First-principles data

compound; space group; case; method; result
YTiO3; P6_3/mmc, No. 194; lattice fixed to that of YScO3; GGA-PBEsol; "mean nearest-neighbour distance 2.076 Å; average nearest-neighbor distance at the 5-coordinate Ti site 2.034 Å"
CdSeMoO6; -; sheet, +1.5% biaxial strain in its plane; r²SCAN; "mean nearest-neighbour distance 1.807 Å; thickness between the outermost atoms 7.744 Å; minimum first-shell distance around Mo 1.700 Å; distance from Mo to its farthest first-shell neighbor 1.902 Å"
LiTiV2O6; Cm, No. 8; (100) plane strained biaxially by -2.4%, remaining dimensions unchanged; GGA-PBEsol; "mean nearest-neighbour distance 1.922 Å; minimum first-shell distance around Ti 1.865 Å; distance from Ti to its farthest first-shell neighbor 2.071 Å"
BaBiO2Br; I4mm; +2% uniaxial strain along [110], other dimensions held; GGA-PBEsol; "mean nearest-neighbour distance 2.552 Å; minimum first-shell distance around Bi 2.253 Å; distance from Bi to its farthest first-shell neighbor 2.253 Å"
SrRuO3; I4/mcm; -3% biaxial strain in the (001) plane, other dimensions held; r²SCAN; "mean nearest-neighbour distance 2.060 Å; minimum first-shell distance around Sr 2.495 Å; distance from Sr to its farthest first-shell neighbor 3.041 Å"
CdSiAsCl; P3m1, No. 156; lattice fixed to that of CdSiPCl; rev-vdW-DF2; "mean nearest-neighbour distance 2.495 Å; average first-shell bond length around the As site 2.473 Å"
niobium(IV) oxide; I4_1/amd, No. 141; (110) plane strained biaxially by -1.5%, remaining dimensions unchanged; r²SCAN; "mean nearest-neighbour distance 1.992 Å; minimum first-shell distance around Nb 1.992 Å; distance from Nb to its farthest first-shell neighbor 2.139 Å"
W2MoReS8; P-6m2; +1.5% shear strain between [1-100] and [0001]; PBE+D3(BJ); "mean nearest-neighbour distance 2.402 Å; minimum first-shell distance around W 2.406 Å; distance from W to its farthest first-shell neighbor 2.409 Å"